Computed values

| Compound | System | Theory | Remark | ⁶⁷Zn quadrupolar coupling constant C_Q [MHz] |
|---|---|---|---|---|
| low-density amorphous InGaZnO₄ (5.53 g/cm³) | Zn atom (bonded to 5 O at 1.93 to 2.27 Å), quenched sample no. 8, free of defects | LAK on r²SCAN geometries | such values missed their lab check; a learned potential made the glass | -15.5 |